Formula & Case & Theory & Remark & log10(k_reverse [s⁻¹]) at 125 °C, incl. ZPE & log10(k_reverse [s⁻¹]) at 400 °C, incl. ZPE \\
\hline
O vacancy near the amorphous ZrO₂/amorphous Al₂O₃ interface & 0.9 Å into the amorphous Al2O3 from interface 1, total charge +2, reaction: H in the O vacancy + H on a nearby anion → the vacancy + H2 & HSE06 + transition-state theory with a kT/h prefactor & one path at one site in one model; an end point may not be fully relaxed; may include a change elsewhere in the stack; the products have a lower arrangement; not checked against measurements & 3.8 & 7.8 \\